Simulation summary

Task: estimate the r²SCAN result for I at a vacancy trap on the Ti sublattice of tetragonal TiAlN₂ (titanium aluminum nitride) (#141) (I next to 6 N and 3 Ti, one Al atom moved from its own site to a site of Ti).
Answer: nearest I–N separation 2.07 Å, nearest I–Ti separation 2.47 Å and distance from I to the nearest ideal Al lattice site (vacant) 0.52 Å